Simulation summary

According to PET-OMat-S (machine-learned potential), ordered Cd0.8Hg0.2Te (I-4m2) has a bulk modulus of 34 GPa.

At the DFT-PBEsol level, intermetallic Mg2GaAl2 (P2/m) shows a bulk modulus of 57 GPa.

According to DFT-PBEsol, BaLa2S4 (Fd-3m) has a bulk modulus of 50 GPa.

At the PET-OMat-S (machine-learned potential) level, Nb2TiSi2C5 (R3m) shows a bulk modulus of 180 GPa.

At the PET-OMAD-S (machine-learned potential) level, potassium tin hydride (KSnH) (Ama2) shows a bulk modulus of 15 GPa.

At the PET-OMAD-S (machine-learned potential) level, ordered Nb3Te0.5Se0.5 (Pm-3) shows a bulk modulus of 168 GPa.

At the MACE-MPA-0 (machine-learned potential) level, Zr2TiAuN (P4/mmm) shows a bulk modulus of 138 GPa.

According to vdW-DF-cx, sodium thorium arsenide (Na2ThAs2) (P-3m1) has a bulk modulus of 44 GPa.

At the PET-OMat-S (machine-learned potential) level, GeSiS2Se2 (C2) shows a bulk modulus of 18 GPa.

At the PET-OMAD-S (machine-learned potential) level, strontium lanthanum copper phosphide (SrLaCu2P2) (P-3m1) shows a bulk modulus of 80 GPa.

At the DFT-PBEsol level, Ge5C3 (Cm) shows a bulk modulus of 116 GPa.

According to DFT-PBEsol, ScCdPd4 (F-43m) has a bulk modulus of 153 GPa.

According to MACE-MPA-0+D3(BJ) (machine-learned potential), YNa2SbSe4 (P2/m) has a bulk modulus of 43 GPa.

According to DFT-PBEsol, Pt7Ga (Fm-3m) has a bulk modulus of 268 GPa.

At the MACE-MPA-0 (machine-learned potential) level, SrErAu2Ga2 (P-3m1) shows a bulk modulus of 56 GPa.

According to MACE-MPA-0 (machine-learned potential), FeRu2In (R-3m) has a bulk modulus of 186 GPa.

At the DFT-PBEsol level, barium strontium calcium telluride (Ba2SrCaTe4) (Cmmm) shows a bulk modulus of 35 GPa.

According to DFT (LDA), yttrium scandium phosphide (YScP2) (P4/mmm) has a bulk modulus of 101 GPa.

At the rVV10 level, Al2Au2Se3S (Pm) shows a bulk modulus of 26 GPa.

According to DFT-PBEsol, NbNiAg (P63/mmc) has a bulk modulus of 189 GPa.

At the BEEF-vdW level, tin silicide (SnSi5) (I-4m2) shows a bulk modulus of 76 GPa.

At the MACE-MPA-0 (machine-learned potential) level, intermetallic TaNb6Au (Pm-3) shows a bulk modulus of 168 GPa.

According to DFT-PBEsol, yttrium scandium aluminum nitride (Y3Sc2AlN6) (P3m1) has a bulk modulus of 190 GPa.

According to SevenNet-0+D3(BJ) (machine-learned potential), lead aluminum tantalum oxide (Pb2AlTaO6) (Fm-3m) has a bulk modulus of 186 GPa.

According to rVV10, TaHf2Se3Te3 (P3m1) has a bulk modulus of 33 GPa.

At the rVV10 level, WVSe3Te (P3m1) shows a bulk modulus of 45 GPa.

At the SevenNet-l3i5 (machine-learned potential) level, aluminum niobium oxide (Al3NbO7) (Cmcm) shows a bulk modulus of 90 GPa.

According to DFT-PBEsol, ordered Mg1.75Zn0.25Sn (P-43m) has a bulk modulus of 45 GPa.

At the PET-MAD-S 1.6 (machine-learned potential) level, TaW3Nb2 (Cmm2) shows a bulk modulus of 163 GPa.

According to DFT (LDA), ZnSiS3 (R-3) (remark: doubtful: it relaxed to a cell whose proportions differ from the given one's by over 8%) has a bulk modulus of 98 GPa.

At the DFT-PBEsol level, Cd3MgSeTe3 (R3m) shows a bulk modulus of 42 GPa.

According to PET-OMat-S (machine-learned potential), hafnium molybdenum silicide (HfMoSi) (Ima2) has a bulk modulus of 172 GPa.